Computed values

HSE06 run on TaNb3Au (Cmmm) finished: volume = 17.7 Å³ per atom